Crystal	Method	Relative energy (starting structure = 0) [eV]
Si: silicon with 2 B added and 1 Si removed, structure 86a563	PBEsol	-0.47
HfO2: monoclinic HfO2 with 1 Ag, 2 N and 1 H added, and 3 O removed, structure 924ab5	PBEsol	0.46